Calculated properties

At the r2SCAN level, a Zn atom (bonded to 4 O; to 5 O without the defect; 2.61 Å from the defect) at an O vacancy holding one H (charge -1; as H on metal; the missing O was bonded to 2 Ga and 1 Zn; nearest metals Ga at 2.0 Å, Ga at 2.2 Å, In at 2.6 Å, Zn at 2.6 Å and Ga at 3.3 Å) in low-density a-InGaZnO4 model with ρ = 5.24 g·cm⁻³ (remark: not checked against measurements; a learned potential made the glass; it may ionize in a larger cell; metals trap two of the electrons, and in HSE06 such forms are almost never as stable as charge +1; without the cell's charged background, about 0.2 eV higher per unit of positive charge; with the core hole its sign may differ) shows an initial-state Zn 1s core-level binding energy shift relative to the Zn average in the defect-free film of 0.39 eV and an initial-state Zn 1s core-level binding energy shift relative to the same atom in the defect-free structure of 0.19 eV.
At the HSE06 on r2SCAN+rVV10 geometries level, N-for-O substitution at the (100)-plane 180° ferroelectric domain wall in o-phase (Pca2_1) HfO2 (tetragonal order parameter of equal sign on both sides, polar layers in registry, charge q = -1, defect at (0.25, 0.75, 0.25) referred to the nonpolar parent cell, O site (CN 3), 51 Å² of wall per defect) (remark: not checked against measurements; uncorrected for its images' field, which can attract the wall) shows an energy difference between the two domains (absolute value) of 0.001 eV.
At the rev-vdW-DF2 level, the reaction Al(CH3CH(CH2)CH3)(hfac)* → Al(hfac)* + CH3CH(CH2)CH3* on Al-terminated θ-CuAl2(001) (hfac: hexafluoroacetylacetonate) (remark: this method puts whole depositions too far uphill) shows a reaction energy E_rxn, non-interacting separate adsorbates of 0.94 eV.
According to r2SCAN+rVV10, a single Cu adatom on fcc Co(111) (remark: this method missed its lab check on metal adatoms) has an adatom adsorption energy, E_ads = E(slab+atom) − E(slab) − E(atom) of -3.438 eV.